First-principles data

r²SCAN run on UPd2Ga (Pnma) finished: formation enthalpy = -0.62 eV/atom
r²SCAN run on Sr4Ir2Zn3 (C2/m) finished: 46 component of the elastic stiffness tensor in Voigt notation = -5.2 GPa
r²SCAN run on YRh2B2 (I4/mmm) finished: ħω_p = 5.06 eV, root-mean-square Fermi velocity = 7.30 ×10⁵ m/s, figure of merit ρ0λ = 14.6 ×10⁻¹⁶ Ω m², lowest plasma frequency ωp = 4.52 eV, maximum plasma energy ħω_p = 5.98 eV, ρ0λ along the best axis = 11.0 ×10⁻¹⁶ Ω m²
r²SCAN run on La2RuAu3Al4 (P-4m2) finished: L* (CIELAB colour) = 78, colour parameter a* = -1, b* = 1, C*ab = 1
r²SCAN run on Fr2NbOF5 (I4mm) finished: mean net atomic charge of Fr from Bader analysis = 0.95 e, mean net atomic charge of Nb from Bader analysis = 2.97 e, mean net atomic charge of O from Bader analysis = -1.08 e, mean net atomic charge of F from Bader analysis = -0.76 e
r2SCAN+rVV10 run on BaTe2F10 (C2/c) finished: electron effective mass = 1.40 mₑ
HSE06 run on K2SiO2(OH)2·5H2O (P21) finished: calculated band gap Eg = 6.50 eV
r²SCAN run on Hf4NbGa3 (I4/mcm) finished: atomic volume = 18.7 Å³ per atom
r²SCAN run on Mg3Pt2Ga (Ibam) finished: interband ε2 at 3 eV = 6.7, interband ε2 at 5 eV = 4.5
HSE06 run on C13H19AlCl2N2 (C2/c) finished: calculated band gap Eg = 4.66 eV
r²SCAN run on Gd6Al2GeS14 (P3) finished: dNN(Ge–S) = 2.19 Å, dNN(Al–S) = 2.21 Å, dNN(Gd–S) = 2.75 Å
r²SCAN run on V (Fddd) finished: ε1 at 633 nm = -3.5, imaginary part of the dielectric function at 633 nm = 28
r²SCAN run on Na3CrZr2S6 (C2/m) finished: formation enthalpy = -1.56 eV/atom
HSE06 run on LaMnInTe3 (Cmcm) finished: calculated min. direct gap = 1.54 eV, calculated fundamental gap including spin–orbit effects = 1.42 eV
r2SCAN+U run on K2MgCrF6 (I4/mmm) finished: atomic volume = 13.6 Å³ per atom
r2SCAN shifted to the HSE06 gap run on KNaMg2P2 (P4mm) finished: RI (long-wavelength limit) = 2.48, high-frequency relative permittivity = 6.13, refractive index n (λ = 589 nm) = 2.78, static electronic birefringence = 0.028, birefringence Δn at 589 nm = 0.084, threshold energy for direct absorption of 1 per micrometer = 2.22 eV